Calculated properties

Ba2O6RuTh [#12]
functional: HSE06
computed band gap: 1.8 eV

tungsten tetrachloride [#2]
functional: HSE06
computed band gap: 1.2 eV

F5O2Ta [#44]
functional: HSE06
computed band gap: 4.9 eV

Sc4Hf2Sn3C3 [C2/c]
functional: r2SCAN
computed band gap: 0.0 eV

CuMnO8Se2 [#12]
functional: HSE06
computed band gap: 3.1 eV

Mn2O8Ti3 [#12]
functional: HSE06
computed band gap: 3.0 eV

ordered K1.5Na0.5Se [#72]
functional: HSE06
computed band gap: 3.0 eV

PbS2Ti [#166]
functional: HSE06
computed band gap: 0.0 eV

(NH4)2ReI6 [P4/mnc]
functional: HSE06
computed band gap: 2.2 eV

MnNa4Sc3Te8 [#166]
functional: HSE06
computed band gap: 0.0 eV

Cs2S3Th [#12]
functional: HSE06
computed band gap: 3.6 eV

GeMnOTe [#11]
functional: r2SCAN
computed band gap: 0.9 eV

Sr8MgGa2 [C2/m]
functional: r2SCAN
computed band gap: 0.0 eV

Ga4SnZn2 [#12]
functional: r2SCAN
computed band gap: 0.0 eV

AgF6NaZn2 [#15]
functional: HSE06
computed band gap: 4.3 eV

K5NaO3 [#12]
functional: HSE06
computed band gap: 1.9 eV